Compound; Space group; System; Method; Remark; Result
strontium gallium oxide Sr₃Ga₂O₆; #14; (012) surface plane; DFT (r2SCAN); may be polar; specific surface energy 0.90 J/m^2
barium gallium oxide Ba₃Ga₂O₆; #139; gap: HSE06, wavelength: 589, thickness: 500; DFT (r2SCAN); -; computed Kane energy at the minimum direct band gap 2.33 eV
rock-salt LuTe; Fm-3m; (100) surface; r2SCAN+rVV10; -; WF 3.37 eV
G-Pr₂Si₂O₇; -; -; hybrid DFT (HSE06); 4f levels left out; computed band gap Eg 6.89 eV
nickel chromium sulfide Ni₂CrS₄; #74; -; DFT (r2SCAN); -; "crystallographic density Dx 4.43 g/cm^3; energy relative to competing phases 20 meV per atom; cohesive energy 4.19 eV/atom; Fermi-level density of states 0.36 per eV per atom"
Ba₃O₂Br(112̄2) slab; #164; -; DFT (r2SCAN); -; WF 2.34 eV
Sc₃Se₂S; #71; -; DFT (r2SCAN); -; volume per atom 19.5 A^3/atom
strontium zirconium oxide Sr₄ZrO₆; #167; (112̄0) surface plane; DFT (r2SCAN); on (11−20), C next to Sr, H to O; r2SCAN dissociative adsorption energy of CH₄ (adjacent fragments) 0.37 eV